| Compound | Symmetry | System | Method | Remark | Result |
|---|---|---|---|---|---|
| alpha-Al2O3 | R-3c | N on O's site next to a vacancy of Al, charge -1, spin 1/2, about C1 symmetry, nucleus: N with 1 O at 1.42 Å and 2 Al at 2.00 to 2.01 Å, part of the defect and with the most spin | PBEsol on HSE06 geometries | - | isotropic part of the nitrogen-14 hyperfine tensor 30.9 MHz; axial part b of the ¹⁴N hyperfine interaction (A∥ = a_iso + 2b) 39.8 MHz; CQ(¹⁴N) -6.96 MHz; N↑ − N↓ in the atom's Voronoi cell 0.768 electrons |
| wurtzite AlN | P6₃mc | vacancy–oxygen complex (V_Al–O_N), charge +1, spin 3/2, about Cs symmetry, nucleus: N with 4 Al at 1.89 Å, 2.87 Å from the atom with the most spin, mean of 2 alike | DD-PBE0 on HSE06 geometries | a state with opposed spins is lower; the ground state is unsure | isotropic part of the nitrogen-14 hyperfine tensor 1.31 MHz; axial part b of the ¹⁴N hyperfine interaction (A∥ = a_iso + 2b) 0.87 MHz; CQ(¹⁴N) 0.16 MHz; N↑ − N↓ in the atom's Voronoi cell 0.044 electrons |
| beta-Si₃N₄ | - | interstitial silicon (Siᵢ), charge -1, spin 1/2, about Cs symmetry, nucleus: N with 3 Si at 1.74 to 1.76 Å, 3.07 Å from the atom with the most spin, mean of 2 alike | DD-PBE0 on HSE06 geometries | - | isotropic part of the nitrogen-14 hyperfine tensor 3.60 MHz; axial part b of the ¹⁴N hyperfine interaction (A∥ = a_iso + 2b) 0.89 MHz; CQ(¹⁴N) -2.43 MHz; N↑ − N↓ in the atom's Voronoi cell 0.023 electrons |
| sinoite (Si₂N₂O) | - | vacancy–oxygen complex (V_Si–O_N), charge -2, spin 1/2, about C1 symmetry, nucleus: N with 2 Si at 1.66 Å, with the most spin | DD-PBE0 on HSE06 geometries | - | isotropic part of the nitrogen-14 hyperfine tensor 42.4 MHz; axial part b of the ¹⁴N hyperfine interaction (A∥ = a_iso + 2b) 34.4 MHz; CQ(¹⁴N) 4.73 MHz; N↑ − N↓ in the atom's Voronoi cell 0.712 electrons |
| wurtzite GaN | P6₃mc | nitrogen–hydrogen complex (Nᵢ–Hᵢ), charge +1, spin 1/2, about C1 symmetry, nucleus: N with 1 H at 1.03 Å, 1 N at 1.34 Å and 2 Ga at 1.97 to 1.99 Å, part of the defect, 1.34 Å from the atom with the most spin | DD-PBE0 on HSE06 geometries | - | isotropic part of the nitrogen-14 hyperfine tensor 2.64 MHz; axial part b of the ¹⁴N hyperfine interaction (A∥ = a_iso + 2b) 11.2 MHz; CQ(¹⁴N) 2.89 MHz; N↑ − N↓ in the atom's Voronoi cell 0.169 electrons |
| α-quartz SiO₂ | - | nitrogen–gallium complex (N_O–Ga_Si), charge 0, spin 1, about C1 symmetry, nucleus: N with 1 Si at 1.77 Å and 1 Ga at 2.00 Å, part of the defect and with the most spin | DD-PBE0 on HSE06 geometries | - | isotropic part of the nitrogen-14 hyperfine tensor 29.5 MHz; axial part b of the ¹⁴N hyperfine interaction (A∥ = a_iso + 2b) -22.4 MHz; CQ(¹⁴N) -5.15 MHz; N↑ − N↓ in the atom's Voronoi cell 1.860 electrons |
| 4H-SiC | - | nitrogen–hydrogen complex (Nᵢ–Hᵢ), 4H polytype, charge +1, spin 1/2, about Cs symmetry, nucleus: N with 1 C at 1.35 Å and 2 Si at 1.75 to 1.77 Å, part of the defect and with the most spin | r²SCAN on HSE06 geometries | in a test radical the isotropic part was over 25% off the all-electron value | isotropic part of the nitrogen-14 hyperfine tensor 27.9 MHz; axial part b of the ¹⁴N hyperfine interaction (A∥ = a_iso + 2b) 23.6 MHz |
| anatase TiO₂ | - | hydrogen–nitrogen complex (Hᵢ–N_O), charge +1, spin 1/2, about Cs symmetry, nucleus: N with 1 H at 1.03 Å and 3 Ti at 2.07 to 2.47 Å, part of the defect and with the most spin | r²SCAN on HSE06 geometries | this charge is never the stable one; in a test radical the isotropic part was over 25% off the all-electron value | isotropic part of the nitrogen-14 hyperfine tensor 47.5 MHz; axial part b of the ¹⁴N hyperfine interaction (A∥ = a_iso + 2b) 37.9 MHz |
| monoclinic ZrO2 | P21/c | N on O's site next to a vacancy of O, charge 0, spin 1/2, on the O site with 4 Zr at a mean 2.21 Å and the O site with 3 Zr at a mean 2.09 Å, about C1 symmetry, nucleus: N with 4 Zr at 2.09 to 2.24 Å, part of the defect, 4.41 Å from the atom with the most spin | PBEsol on HSE06 geometries | - | isotropic part of the nitrogen-14 hyperfine tensor 0.52 MHz; axial part b of the ¹⁴N hyperfine interaction (A∥ = a_iso + 2b) 1.31 MHz; CQ(¹⁴N) -0.62 MHz; N↑ − N↓ in the atom's Voronoi cell 0.051 electrons |
| bixbyite In2O3 | Ia-3 | Ge on In's site next to N on O's site, charge +3, spin 1/2, on the In site with 6 O at a mean 2.19 Å, about C1 symmetry, nucleus: N with 1 O at 1.35 Å and 1 Ge at 1.87 Å, part of the defect and with the most spin | PBEsol on HSE06 geometries | - | isotropic part of the nitrogen-14 hyperfine tensor 19.3 MHz; axial part b of the ¹⁴N hyperfine interaction (A∥ = a_iso + 2b) 31.9 MHz; N↑ − N↓ in the atom's Voronoi cell 0.636 electrons |
| h-BN | P6₃/mmc | nitrogen vacancy (V_N), at the measured lattice, charge 0, spin 1/2, about Cs symmetry, nucleus: N with 3 B at 1.44 to 1.45 Å, 4.38 Å from the atom with the most spin, mean of 2 alike | DD-PBE0 on HSE06 geometries | - | isotropic part of the nitrogen-14 hyperfine tensor 1.59 MHz; axial part b of the ¹⁴N hyperfine interaction (A∥ = a_iso + 2b) 0.43 MHz; CQ(¹⁴N) -0.10 MHz; N↑ − N↓ in the atom's Voronoi cell 0.009 electrons |